DFT results

CaO [P63/mmc] by r²SCAN, without spin-orbit coupling, over all directions → electron band mass 0.74 m_e [experiment: CaO (phase not stated): electron mass = 0.5 m_e (700 K, Hall mobility)]
MgGeTeO6 [P-31c] by r²SCAN+rVV10 → electron band mass 0.40 m_e
Mg3Mn2(CN2)5 [C2/m] by r²SCAN+rVV10 → electron band mass 1.93 m_e
RbInO2 [Pbca], carriers: electrons by HSE06 with spin-orbit coupling where it matters, over all directions → electron band mass 0.37 m_e
Ge5O(AsO4)6 [R-3c] by r²SCAN+rVV10 → electron band mass 0.49 m_e
InAlO3 [R3c] by HSE06 with spin-orbit coupling where it matters, over all directions → electron band mass 0.32 m_e
Zn4Be6Ge3Si7N20 [Pc] by HSE06 with spin-orbit coupling where it matters → electron band mass 0.40 m_e
TlGa3(BO3)4 [P2_1/c] by r²SCAN+rVV10 → electron band mass 0.64 m_e
Be2GeSiN4 [Pmn21] by r²SCAN, without spin-orbit coupling, over all directions → electron band mass 0.40 m_e
ZnBe2S3 [P3_1] by r²SCAN, without spin-orbit coupling, over all directions → electron band mass 0.67 m_e
w-BN [P6_3mc] by r²SCAN, without spin-orbit coupling, over all directions → electron band mass 0.41 m_e
Tl4Sr8AlNb10ReO40 [P4/m] by r²SCAN, over all directions → electron band mass 1.40 m_e